The Cl_O-Be_Ga associate in beta-gallium sesquioxide (No. 12) (charge 0, on the Ga site with 4 O at 1.84 to 1.87 Å and the O site with 3 Ga at 1.84 to 1.94 Å, atom: Cl with 1 Be at 2.21 Å, 2 Ga at 2.35 Å and 2 O at 2.86 to 2.87 Å, part of the defect) was studied in r²SCAN ΔSCF (remark: such values missed their lab check, which had only other elements), where its core-level Cl 2p binding-energy shift (relative to Cl on O's site at charge +1) equals -0.86 eV, its initial-state part of the Cl 2p shift (relative to Cl on O's site at charge +1) equals -0.90 eV and its final-state (screening) part of the Cl 2p shift (relative to Cl on O's site at charge +1) equals 0.04 eV.
The Cl_Te-As_Te associate in cadmium(II) telluride (charge 0, atom: Cl with 3 Cd at 2.76 to 2.80 Å, part of the defect) was studied in PBEsol ΔSCF on r²SCAN geometries (remark: such values missed their lab check, which had only other elements), where its core-level Cl 2p binding-energy shift (relative to Cl on Te's site at charge +1) equals -0.23 eV.